DFT results

Formula, Symmetry, Functional, Remark, Electron effective mass m* [m_e]
Na₃NbSe₄, "I4̄3m, no. 217", DFT (LDA), -, 0.80
ordered ZnSe₀.₅Te₀.₅, "P3m1, no. 156", SG4, -, 0.09
YSc3S6, Cm, DFT (LDA), doubtful, 0.64
Au₃NbS₃Te, "R3m, no. 160", MS1, -, 0.26
CdGe₂Cl₆, "C2/m, no. 12", SCAN+rVV10, -, 0.67
Ca₇MgSeSTe₆, "Pm, no. 6", DFT-PBEsol, -, 0.55
Sr₂CaSbBrCl₂, "P4/mmm, no. 123", PBEsol+D3, -, 0.33
ordered In₀.₅Al₀.₅As₀.₂₅Sb₀.₇₅, "P4̄m2, no. 115", r2SCAN+SOC, -, 0.06